Calculated properties

r2SCAN predicts that PtTiTe4 (P2/m) (remark: doubtful: it includes the strain energy of another functional's geometry) has an enthalpy of formation of -0.5 eV per atom.
PBE gives a sheet of WTaSe4 an enthalpy of formation of -0.7 eV per atom.